crystal & symmetry & case & functional & remark & E$_{surf}$ [J/m^2] & experimental value \\
\hline
Fe5B2 & Cmmm & (100) surface, 4.3 Å film & r²SCAN & - & 3.0 & - \\
Al$_2$Nb$_2$Ti$_3$(0001) slab & R$\bar{3}$m, rhombohedral & 13.3 Å thick & GGA-PBEsol & - & 2.6 & - \\
ScY$_2$Te$_2$(100) slab & P4/mbm, tetragonal & 12.0 Å thick & MACE-MPA-0 (machine-learned potential) & - & 0.9 & - \\
ZnPtSr(11$\bar{2}$0) slab & P$\bar{6}$m2, hexagonal & 8.6 Å thick & HSE & doubtful: it includes the strain energy of another functional's geometry & 0.8 & - \\
MoYO$_3$(100) slab & Pnma, orthorhombic & 11.8 Å thick & r²SCAN & not the ground state & 1.5 & - \\
Al$_4$NiLaGe$_2$(10$\bar{1}$0) slab & R$\bar{3}$m, rhombohedral & 4.7 Å thick & r²SCAN & - & 1.3 & - \\
InBi$_2$S$_4$I(010) slab & C2/m, monoclinic & 7.9 Å thick & HSE & - & 0.2 & - \\
K$_2$SCl$_6$(110) slab & C2/m, monoclinic & 11.1 Å thick & PET-OMAD-S (machine-learned potential) & - & 0.1 & - \\
lead polonide (PbPo) & Fm$\bar{3}$m, cubic & (110) surface plane, 13.9 Å thick & LDA+SOC & doubtful: it includes the strain energy of another functional's geometry & 0.3 & - \\
AgAu$_2$Mn(100) slab & I$\bar{4}$m2, tetragonal & 4.0 Å thick & GGA-PBEsol & - & 1.3 & - \\
Sr2Ni3 & P-3m1 & (10-10) surface, 3.5 Å film & WC & - & 1.6 & - \\
Au$_2$GeSb(11$\bar{2}$0) slab & R$\bar{3}$m, rhombohedral & 7.9 Å thick & r²SCAN & - & 0.6 & - \\
In2PAs & Pca21 & (100) surface, 7.3 Å film & PET-OMAD-S (machine-learned potential) & - & 0.4 & - \\
PbCs$_2$Cl$_2$At$_2$(100) slab & I4/mmm, tetragonal & 5.7 Å thick & r²SCAN & - & 0.1 & - \\
Rh2ZnSn4 & R-3m & (10-11) surface, 7.4 Å film & HSE12s & doubtful: it includes the strain energy of another functional's geometry & 0.9 & - \\
Cs2Al2P2S & C2/m & (010) surface, 9.9 Å film & r2SCAN+SOC & - & 0.5 & - \\
cadmium oxide (CdO) & P6$_3$/mmc, hexagonal & (0001) surface plane, 11.8 Å thick & GGA-PBEsol & - & 0.6 & CdO (Fm-3m): mean surface energy = 0.5 J/m² (rough surface enthalpy from heat of dissolution of powder, heat of solution calorimetry) \\
GaCu$_4$Pt(10$\bar{1}$0) slab & P$\bar{3}$m1, trigonal & 7.2 Å thick & SevenNet-l3i5 (machine-learned potential) & - & 1.1 & - \\
GaBiO$_3$(010) slab & Pmc2$_1$, orthorhombic & 5.9 Å thick & r2SCAN+rVV10 & - & 1.3 & - \\
V$_5$Se$_4$(110) slab & I4/m, tetragonal & 13.0 Å thick & GGA-PBEsol & - & 0.7 & - \\
Al$_2$InP$_2$Sb(100) slab & I$\bar{4}$m2, tetragonal & 4.1 Å thick & PET-OMAD-S (machine-learned potential) & - & 0.6 & - \\
LaRh2P2 & P4/nmm & (100) surface, 12.5 Å film & HISS & doubtful: it includes the strain energy of another functional's geometry & 1.0 & - \\
Zr$_8$NO$_2$(10$\bar{1}$0) slab & P$\bar{3}$m1, trigonal & 11.7 Å thick & HSE & doubtful: it includes the strain energy of another functional's geometry & 1.6 & - \\
IrFe$_5$(010) slab & Cmmm, orthorhombic & 8.6 Å thick & SevenNet-l3i5 (machine-learned potential) & - & 3.5 & - \\